Calculated properties

[PBEsol on rescaled r²SCAN geometries] Ru (P63/mmc), free-standing 2.35 nm thick (0001) film, 11 atomic layers (remark: this method missed its lab check on elements' work functions): electron work function = 5.13 eV
[r²SCAN+rVV10] pseudomorphic Cu/Rh(110), 1 monolayer (remark: the slab's magnetism may be an artefact): work function, φ = 4.73 eV, shortest adlayer–Rh(substrate) interatomic distance, first adlayer = 2.53 Å, net Bader charge per atom of the first layer = 0.14 e, magnitude of the topmost atomic layer's Hirshfeld magnetic moment per atom (spin only) = 0.01 μB, first moment of the top layer's d-projected DOS relative to EF = -2.11 eV
[PBEsol on rescaled r²SCAN geometries] tetragonal CuAl2 (I4/mcm, No. 140), unsupported (101) film with a thickness of 0.37 nm, made, 6 atomic layers, both faces Al-terminated and cut 0.34 Å above the next Cu layer (remark: this method missed its lab check on elements' work functions): electron work function = 4.53 eV
[r²SCAN+rVV10] pseudomorphic Fe/Cu(111), 1 monolayer: work function, φ = 4.91 eV, shortest adlayer–Cu(substrate) interatomic distance, first adlayer = 2.57 Å, net Bader charge per atom of the first layer = 0.09 e, magnitude of the topmost atomic layer's Hirshfeld magnetic moment per atom (spin only) = 2.93 μB, first moment of the top layer's d-projected DOS relative to EF = -1.30 eV
[r²SCAN+rVV10] pseudomorphic Pd/W(110), 2 monolayers: work function, φ = 5.29 eV, shortest adlayer–W(substrate) interatomic distance, first adlayer = 2.66 Å, net Bader charge per atom of the first layer = -0.27 e, magnitude of the topmost atomic layer's Hirshfeld magnetic moment per atom (spin only) = 0.00 μB, first moment of the top layer's d-projected DOS relative to EF = -1.63 eV
[rev-vdW-DF2] an adlayer of NH3 on Si-terminated hexagonal MoSi2(10-11), 1.07 nm² cell (remark: at best metastable in rev-vdW-DF2): WF at 3.7 per nm² = 2.44 eV, mean Bader charge per adsorbate at 3.7 per nm² = -0.08 e
[rev-vdW-DF2] CH3C adsorbate layer on the mixed Ni–Si termination of NiSi(010) (axis convention b < a < c), 1.16 nm² cell (remark: the surface itself rearranges; at best metastable in rev-vdW-DF2): WF at 9.5 per nm² = 3.74 eV, mean Bader charge per adsorbate at 9.5 per nm² = -1.26 e
[RPBE//r²SCAN+rVV10] Br/Ir(111) with 5.2 Br atoms nm⁻² adsorbed on the originally clean surface, 0.76 nm² cell (remark: r2SCAN+rVV10 missed its lab check on level shifts): E_vac − EF = 4.28 eV, modification-induced work function change, ΔΦ = -1.08 eV
[r²SCAN] cubic NiAl (Pm-3m, No. 221), isolated [111] nanowire with a diameter of 0.85 nm, made, 24 atoms per repeat, as Al12Ni12 (remark: this method missed its lab check on elements' work functions): electron work function = 4.63 eV
[rev-vdW-DF2] NH3(ads) on Mo(321), 1.11 nm² cell: WF at 7.2 per nm² = 2.27 eV, mean Bader charge per adsorbate at 7.2 per nm² = -0.10 e
[r²SCAN+rVV10] clean Cu(111), full inhibitor layer of phenol (bound by phenol → C6H5O* + ½ H2), 1.48 nm² cell, 4.7 molecules per nm² (remark: the full layer is bonded otherwise than a lone molecule): work function φ = 4.02 eV
[r²SCAN+rVV10] clean Pt(111), full inhibitor layer of acetylacetone (enol) (bound by Hacac → C5H7O2* + ½ H2), 1.67 nm² cell, 2.4 molecules per nm² (remark: the first product reacted further): work function φ = 4.16 eV